Calculated properties

At the DFT (r2SCAN) level, TaWRu2 (Pmmm) shows a calculated Eg of 0.00 eV. At the DFT-PBE level, Si2GeSn (R3m) (-1% uniaxial strain along [11-20]) shows a mean lateral strain ε_lat of 0.221 %. At the DFT (r2SCAN) level, thortveitite-type manganese pyrovanadate (-1.5% [100] uniaxial strain) shows an electron effective mass of 1.41 m₀. According to DFT-PBE, SnTiBa2O6 (Fm-3m) has a low-frequency dielectric constant of 37.3. At the DFT (r2SCAN) level, Ti2CN (Pmmn) (+0.8% [010] uniaxial strain) shows an a of 3.024 Å, a length of lattice vector b of 4.312 Å, a cell parameter along the c axis of 6.065 Å, a mass density of 5.113 g/cm3, a mean NN distance of 2.129 Å and a shortest N–neighbor distance in the first coordination shell of 2.147 Å. At the DFT-PBEsol level, Fe2CoMn (P4/mmm) (remark: doubtful) shows an enthalpy of formation of 0.02 eV atom⁻¹. At the MACE-MPA-0 (machine-learned potential) level, TiZr3O8 (I-42m) (+1.5% biaxial strain in (001), no Poisson relaxation) shows a strain energy per atom of 8.254 meV/atom and an average in-plane stress (tensile positive) of 7.453 GPa. According to LDA+U, Ti2SnSr3O9 (Cmmm) has a harmonic average of the effective mass of holes over crystal directions of 1.143 m₀. According to DFT-PBE, PtBaGe (P213) (same cell size and shape as BaPtSi) has a density of states within about 0.4 eV of the Fermi energy of 0.275 states/eV per atom. According to hybrid DFT (HSE06), RbKPb2Cl6 (P4/mmm) has a calculated Eg of 2.34 eV. At the PBE+D3(BJ) level, lithium metaarsenite (LiAsO2) (R-3m) shows a volume of 10.6 Å³ per atom. According to DFT-PBEsol, α-Ti (P63/mmc) (remark: without LO-TO splitting) has a maximum zone-center phonon frequency (no LO-TO splitting) of 196 cm^-1. At the DFT (LDA) level, CdPbSe2 (R-3m) shows a C33 of 94.93 GPa, a C44 of 39.06 GPa, a ν (Hill average) of 0.313, a polycrystalline longitudinal sound velocity of 3.683 km/s, an isotropic aggregate VS of 1.920 km/s and a θD^el of 219.4 K. At the PET-OMAD-S (machine-learned potential) level, HZO (HfZrO4) (C2/m) (C2/m configuration, 75% heteroatomic pairs) shows a volume of 14.0 Å³ per atom. At the GLLB-SC level, half-Heusler TiCoSb (F-43m) shows a calculated minimum direct band gap of 2.245 eV. According to PET-OMat-S (machine-learned potential), B2 RuTi (-1.2% [110] uniaxial strain) has a strain energy per atom of 1.701 meV/atom and a uniaxial stress (tension positive) of -3.114 GPa. According to DFT (r2SCAN), SnFe3 (Fm-3m) (ferromagnetic (110) planes stacked antiferromagnetically) has a density of states within about 0.4 eV of the Fermi energy of 0.711 states/eV per atom, a largest atomic spin magnetic moment of 2.938 μ_B and an E − EFM (reference started ferromagnetic) of 154.8 meV per Fe atom. Experiment gives SnFe3 (D0_19, P63/mmc) an ordered moment of 2.27 μB (for Fe, 77 K). At the DFT (LDA) level, PdBe5 (F-43m) shows a density of states within about 0.2 eV of the Fermi energy of 0.145 states/eV per atom. According to DFT-PBE, Al3PAs2 (Cm) (remark: doubtful: it includes the strain energy of another functional's geometry) has an enthalpy of formation of -0.53 eV atom⁻¹. According to PET-OMat-S (machine-learned potential), Ti3HfO8 (Cmmm) (biaxially strained by +1.5% in the (010) plane) has a strain energy per atom of 8.764 meV/atom and an average in-plane stress (tensile positive) of 8.088 GPa. According to rSCAN, AgBiSe2 (P4/mmm) (remark: doubtful) has a mean magnitude of the group velocity on the Fermi surface of 3.556 10⁵ m/s. At the PET-MAD-S 1.6 (machine-learned potential) level, half-Heusler yttrium palladium bismuthide shows a bulk modulus B0 of 85 GPa. At the AM05 level, FeMnP2 (Pmn21) shows a density of states within about 0.4 eV of the Fermi energy of 0.728 states/eV per atom, a near-EF spin polarization of -25.54 % and a largest atomic spin magnetic moment of 0.672 μ_B. At the MACE-MPA-0 (machine-learned potential) level, Fe4MnTa (P-6m2) shows a C44 of 74.48 GPa.